* Y4Pt9Al27 (C2/m): r²SCAN ρ_calc 6.83 g/cc, E_hull (compound itself excluded from the hull) 67 meV atom⁻¹, cohesive energy (E_coh) 4.97 eV per atom, density of states at the Fermi level 0.15 per eV per atom
* In3B7N10 (P-6): r²SCAN ρ_calc 3.98 g/cc, E_hull (compound itself excluded from the hull) 83 meV atom⁻¹, cohesive energy (E_coh) 5.83 eV per atom
* ZrTc₄Ge₂ (R3̄m, #166): r²SCAN ρ_calc 9.32 g/cc, E_hull (compound itself excluded from the hull) 219 meV atom⁻¹, cohesive energy (E_coh) 5.67 eV per atom, density of states at the Fermi level 0.78 per eV per atom
* NaLiGe₂N₂ (P6₃/mmc, #194): r2SCAN+rVV10 ρ_calc 4.32 g/cc, E_hull (compound itself excluded from the hull) 129 meV atom⁻¹, cohesive energy (E_coh) 3.72 eV per atom
* Sb2O3 (R-3c): r²SCAN ρ_calc 6.12 g/cc, cohesive energy (E_coh) 3.93 eV per atom [measured: Sb2O3 (phase not stated): cohesive energy 4.14 eV per atom (heats of formation); Sb2O3 (valentinite, Pccn): density 5.76 g/cm³]
* Sc3SiSb (P4/nmm): r²SCAN ρ_calc 4.23 g/cc, E_hull (compound itself excluded from the hull) 108 meV atom⁻¹, cohesive energy (E_coh) 4.66 eV per atom, density of states at the Fermi level 0.39 per eV per atom
* Hf₄MoC₅ (C2/m, #12): r²SCAN ρ_calc 12.07 g/cc, E_hull (compound itself excluded from the hull) 60 meV atom⁻¹, cohesive energy (E_coh) 7.76 eV per atom, density of states at the Fermi level 0.27 per eV per atom
* Ni₄Cu₄Al (I4/mmm, #139): r²SCAN ρ_calc 8.57 g/cc, E_hull (compound itself excluded from the hull) 69 meV atom⁻¹, cohesive energy (E_coh) 4.32 eV per atom, density of states at the Fermi level 0.54 per eV per atom
* monoclinic BaCO3 (P21/m): r2SCAN+rVV10 ρ_calc 4.29 g/cc, E_hull (compound itself excluded from the hull) 18 meV atom⁻¹, cohesive energy (E_coh) 6.15 eV per atom [measured: BaCO3 (witherite, Pnma): density 4.314 g/cm³ (X-ray cell)]
* Cu₂Ni₃Mo₂O₁₀ (R3̄m, #166): r2SCAN+U ρ_calc 4.32 g/cc, E_hull (compound itself excluded from the hull) 71 meV atom⁻¹
* Mn₃In₂Cl₈ (P6₃mc, #186): r2SCAN+rVV10 ρ_calc 3.21 g/cc, cohesive energy (E_coh) 3.44 eV per atom
* Rb₆Li₂Cu₄Te₃S₃ (Amm2, #38): r²SCAN ρ_calc 3.33 g/cc, E_hull (compound itself excluded from the hull) 98 meV atom⁻¹, cohesive energy (E_coh) 3.04 eV per atom
* Ti₄Co₉Al₃ (Pm3̄m, #221): r²SCAN ρ_calc 6.76 g/cc, E_hull (compound itself excluded from the hull) 26 meV atom⁻¹, cohesive energy (E_coh) 4.98 eV per atom, density of states at the Fermi level 0.35 per eV per atom
* Ba3YIn2O4 (P-42m): PBEsol ρ_calc 5.90 g/cc, E_hull (compound itself excluded from the hull) 57 meV atom⁻¹, density of states at the Fermi level 0.07 per eV per atom
* RbGaPo₂ (C2/c, #15): r²SCAN ρ_calc 5.81 g/cc, E_hull (compound itself excluded from the hull) -43 meV atom⁻¹, cohesive energy (E_coh) 2.65 eV per atom
* Mg2RhB6 (Pbam): r²SCAN ρ_calc 4.28 g/cc, E_hull (compound itself excluded from the hull) -20 meV atom⁻¹, cohesive energy (E_coh) 5.41 eV per atom, density of states at the Fermi level 0.07 per eV per atom
* W₂CoGa (P4/nmm, #129): r²SCAN ρ_calc 14.24 g/cc, E_hull (compound itself excluded from the hull) 152 meV atom⁻¹, cohesive energy (E_coh) 5.82 eV per atom, density of states at the Fermi level 0.38 per eV per atom
* Ti₃VO₆ (R3, #146): r²SCAN ρ_calc 4.68 g/cc, E_hull (compound itself excluded from the hull) 1 meV atom⁻¹, cohesive energy (E_coh) 6.65 eV per atom, density of states at the Fermi level 0.19 per eV per atom
* KCa₇GaSn₆Te₇O₄₂ (P1, #1): r2SCAN+rVV10 ρ_calc 5.12 g/cc, E_hull (compound itself excluded from the hull) 40 meV atom⁻¹, cohesive energy (E_coh) 4.76 eV per atom
* Pt₅Ag (Pmmn, #59): r²SCAN ρ_calc 19.26 g/cc, E_hull (compound itself excluded from the hull) 33 meV atom⁻¹, cohesive energy (E_coh) 5.21 eV per atom, density of states at the Fermi level 1.42 per eV per atom
* Ag₃Al₂O₄ (P3̄m1, #164): r²SCAN ρ_calc 6.96 g/cc, cohesive energy (E_coh) 4.94 eV per atom, density of states at the Fermi level 0.132 per eV per atom
* MgFe5O9 (P-1): r2SCAN+U ρ_calc 4.91 g/cc, E_hull (compound itself excluded from the hull) 48 meV atom⁻¹
* CuV₃O₉ (P6̄c2, #188): r²SCAN ρ_calc 2.75 g/cc, E_hull (compound itself excluded from the hull) 93 meV atom⁻¹, cohesive energy (E_coh) 5.39 eV per atom
* Ta₂Ni₁₀BiSe₃ (Amm2, #38): r2SCAN+rVV10 ρ_calc 9.59 g/cc, E_hull (compound itself excluded from the hull) 24 meV atom⁻¹, cohesive energy (E_coh) 5.08 eV per atom, density of states at the Fermi level 0.34 per eV per atom